DFT results

We ran HSE06 hybrid DFT on a Ga dangling bond (backed by three N) with the Ga replaced by Zn, near the interface of SiO2 on the polar faces of Al0.25Ga0.75N (interface 1: metal-face Al0.25Ga0.75N(0001)/SiO2, 0.6 Å into Al0.25Ga0.75N) (remark: one site in one model; a hybrid's energy for a metal is a doubtful reference; not checked against measurements) and found that its passivation reaction energy (negative if exothermic) exchanging atoms with hcp Zn and α-Ga (Fermi level at mid-gap of Al0.25Ga0.75N) is 0.50 eV.